Compound & Symmetry & Theory & Remark & Result \\
\hline
ordered Mg₀.₅Hg₀.₅MnTe₂ & R3m, no. 160 & r²SCAN & not the ground state & hole mass (harmonic mean over directions) 0.254 m_e; largest spin moment on one atom 4.617 μB \\
C₇H₈As₂O₂ & Cc, no. 9 & AK13 & doubtful & hole mass (harmonic mean over directions) 3.834 m_e \\
strontium tungstate (SrWO₄) & P2/c, no. 13 & mBEEF & - & hole mass (harmonic mean over directions) 1.971 m_e \\
BScN2 & P-3m1 & r²SCAN & - & hole mass (harmonic mean over directions) 0.619 m_e \\